We ran rev-vdW-DF2 on the reaction SiHCl3* → SiCl3* + H* on Ni/Si-terminated NiSi(010) (axes b < a < c) and found that its Si-H distance in the transition state (breaking bond) is 1.89 Å, its magnitude of the transition state's imaginary frequency (rigid slab) is 40 cm-1, its net Bader charge on the adsorbate in the transition state is -0.99 e and its zero-point correction to the forward barrier is -0.01 eV.